* a Si vacancy near the interface of SiO2 on 4H-SiC(11-20), 3.8 Å into the 4H-SiC from interface 2, at a site bonded to 4 C: HSE06 (remark: one site in one model; this method missed its lab check) ε(-1/-2) − E_VBM, 4H-SiC 2.30 eV, E_C − ε(-1/-2) of 4H-SiC 0.83 eV, -1/-2 trap level above the valence band edge of amorphous SiO2 4.42 eV, CTL (-1/-2) depth below the a-SiO2 CBM 3.05 eV, ε(-2/-3) − E_VBM, 4H-SiC 2.82 eV, E_C − ε(-2/-3) of 4H-SiC 0.32 eV